Computed values

When a C atom (in C6H18N3Sn; bonded to 3 H and N; one of 6 alike) of reacted Sn(NMe2)4 (split into C6H18N3Sn (on Ge) and C2H6N (on Si)) on H/Si$_{0.5}$Ge$_{0.5}$(100)-(2×1) with two H per dimer, one on each atom (adsorbed at a surface density of 0.82 × 10¹⁴ per cm²) is calculated with HSE06 ΔSCF on r²SCAN+rVV10 geometries (remark: its lab check passed, but had no case like this; one random arrangement of the alloy; other products may be lower), the carbon 1s ionisation energy referred to the adsorbate-free surface's vacuum level after calibration against a single measured line is 289.82 eV.